First-principles data

compound  symmetry  case  method  remark  result
amorphous ternary oxide containing gallium and zinc in a mole ratio of 2 to 1  -  O atom (bonded to 2 Ga and 2 Zn; 3.61 Å from the defect) at interstitial H (charge -1; as a hydroxyl; nearest metals Zn at 2.3 Å, Ga at 2.4 Å, Ga at 2.5 Å, Zn at 2.6 Å and Ga at 3.3 Å)  HSE06 on r²SCAN geometries  such values missed their lab check; a learned potential made the glass; it may ionize in a larger cell; metals trap two of the electrons  ¹⁷O C_Q 4.13 MHz
cubic ordered Ga0.75Al0.25P  P-43m, cubic  Sb dopant on an Al site (Sb_{Al}), an ordered alloy, with the pure elements as reservoirs  r²SCAN with HSE06 band edges  not checked against measurements  formation energy (EF = Eg/2) 3.47 eV; ground-state defect charge for EF − EV = Eg/2 1 e
CCHCH2CHCCHCO(ads) → CHCCHCH2CHC(ads) + CO(ads) on Pt(111)  -  -  r²SCAN+rVV10//rev-vdW-DF2  the same calculation in rev-vdW-DF2 missed its lab check  intrinsic activation energy of the surface step, from the adsorbed reactant 1.13 eV
silicon (space group Fd-3m) substitutionally doped with lead to 3.9×10²⁰ atoms/cm³ (0.781 atomic percent)  -  periodic array of neutral dopants, at the undoped r2SCAN lattice, no spin-orbit coupling  HSE06 on r²SCAN geometries  not checked against measurements  doped-to-undoped conduction band velocity ratio at the filling level for one electron per dopant, corrected for supercell band folding 1; unfolded conduction band (CB) weight at the Fermi level for an electron density equal to the dopant density 98 %; Pb character of the conduction band at the Fermi level corresponding to one electron per dopant 1.2 %; projection of the pristine host conduction band onto the atom the dopant replaces, at the Fermi energy assuming one electron per dopant 0.8 %
TS2 (aqueous Si–N cleavage by HF2⁻, Si(OH)3-N(CH3)SiH3 cluster model of SiCN)  -  3 further explicit waters, etchant at 1 mol/L, associative path; at this point: Si-N breaks  B3LYP-D4/C-PCM  -  d(Si–N) for the bond to the leaving group 2.383 Å; absolute value of the imaginary frequency 155 1/cm
bare (1-102) surface of α-Al2O3  -  ordered monolayer of the sulfonic acid C18H38O3S (R-SO3H → RSO3* + H*, R = octadecyl, H* on a surface anion), 2.74 molecules per nm², 2 per cell  r²SCAN+rVV10 on rev-vdW-DF2 geometries  this kind of calculation missed its lab check; such changes were mostly too negative  ΔΦ (vacuum level shift, no band bending) -0.79 eV
amorphous ternary oxide containing indium and zinc in a mole ratio of 5 to 1  -  O atom (bonded to 3 In and 1 Zn; to 4 In without the defect; 3.13 Å from the defect) at an O vacancy holding two H (charge 0; as two H on metals; the missing O was bonded to 3 In; nearest metals In at 1.8 Å, In at 2.2 Å, In at 2.3 Å, In at 3.1 Å and In at 3.3 Å)  r2SCAN meta-GGA  such values missed their lab check; a learned potential made the glass; includes a lasting rearrangement of the glass  ¹⁷O C_Q 1.72 MHz; electric field gradient asymmetry parameter 0.52
Si-I  -  Fe-Al pair (Fe_{i}–Al_{Si}), net spin 4 μB at charge +1 and 3 μB at charge 0  r2SCAN meta-GGA  one charge would lose its carrier to a band; this method missed its lab check  trap level Et − Ev (+/0) -0.01 eV; trap depth Ec − Et (+/0) 0.78 eV